{"compound": "InAg2Bi", "space_group": "Pmmn", "method": "HSE06 hybrid DFT", "formation energy [eV/atom]": 0.05}
{"compound": "CoSn", "space_group": "P63/mmc", "method": "HSE06 hybrid DFT", "formation energy [eV/atom]": 0.32, "experiment": "CoSn (P6/mmm): formation enthalpy = -7 kcal/mol (298 K)"}